First-principles data

Calculations on a neutral P vacancy defect in rhombohedral Ca2 P1 Rh3 (R-3m, #166) (24-atom cell, from the pure elements) with OFR2 yield an E_f of 3.92 eV.

With HSE06, we obtain for Br incorporated on the O sublattice (site 1 of 4) in orthorhombic O7 Sn2 Sr3 (Cmcm, #63) (1 in 28) a theoretical largest gap near EF of 3.239 eV and a theoretical electronic gap between occupied and empty levels of 0.000 eV.

With r2SCAN, we obtain for rhombohedral Co3 Sn2 (R-3m, #166) a mean density of states in a window of roughly ±0.4 eV centred on EF of 0.563 states/eV per atom, a degree of spin polarisation around EF of -36.00 % and a largest single-site spin moment (m_max) of 1.613 μ_B.

Calculations on a sheet of Pt3TeS4Se (R3) (1 layer) with HSE06+D3 yield a cleavage energy of 0.38 J m⁻².

Calculations on Bi incorporated on the Nb sublattice (site 1 of 2) in triclinic NbS3 (1 in 8) with rVV10 yield a mean density of states in a window of roughly ±0.4 eV centred on EF of 0.174 states/eV per atom.

Calculations on InPd2SbBi (C2/m) with LDA yield a mean density of states in a window of roughly ±0.4 eV centred on EF of 0.368 states/eV per atom.

Calculations on monoclinic Au1 La1 S2(010) (C2/m, #12) (11.5 Å film) with r2SCAN yield a conduction band minimum below the vacuum level of 3.40 eV.

With HISS, we obtain for tetragonal Cl4 Th1 (I41/a, #88) a theoretical bandgap of 6.12 eV.